crystal	case	method	remark	¹⁷O quadrupole coupling C_Q (eQV_zz/h) [MHz]
amorphous GaZnO_x (Ga/Zn = 1/5)	O atom (bonded to 3 Zn at 1.82 to 1.91 Å), melt-quench model no. 7, without defects	r2SCAN with semicore states	such values missed their lab check; a learned potential made the glass	4.47